First-principles data

Calculations on TiWCr2N2 [P4mm] with OFR2 yield a DOS within ~0.2 eV of E<sub>F</sub> of 0.428 states/eV per atom.